{"compound": "RuNiTi2Sb2", "space_group": "I-42d", "method": "r2SCAN + spin-orbit coupling", "remark": "The undoped crystal's own electrons and holes change the coefficient by 10 μV/K or more up to 10¹⁹ per cm³ at 600 K and up to 10²⁰ at 900 K, and the second set's often at heavier doping and lower temperature too. Those values, of which some even have their sign reversed, hang on the gap, and on giving electrons and holes the same relaxation time. HSE06 gives these bands a gap of 0.75 eV", "undoped Seebeck coefficient (a, 300 K) [μV/K]": -81, "undoped Seebeck coefficient (a, 600 K) [μV/K]": -68, "undoped Seebeck coefficient (a, 900 K) [μV/K]": -64, "undoped Seebeck coefficient (c, 300 K) [μV/K]": 269, "undoped Seebeck coefficient (c, 600 K) [μV/K]": 162, "undoped Seebeck coefficient (c, 900 K) [μV/K]": 126}